Simulation summary

[PET-OMat-S (machine-learned potential)] hexagonal NiCoCr6 [P-6m2, No. 187]: minimum optical phonon frequency ω_min at the Γ point (imaginary modes negative) = -88.41 1/cm
[PET-OMat-S (machine-learned potential)] TaNbRe4Mo2 [P-4m2]: minimum optical phonon frequency ω_min at the Γ point (imaginary modes negative) = 58.59 1/cm